Simulation summary

orthorhombic HfWSi (Pnma, orthorhombic) was studied in vdW-DF3-opt1, where its density of states N(E) averaged over approximately E_F ± 0.4 eV equals 0.405 states/eV per atom. Within r2SCAN+rVV10, monoclinic Au3Sn2Bi2 (C2/m, monoclinic) is found to have a density of states N(E) averaged over approximately E_F ± 0.4 eV of 0.374 states/eV per atom.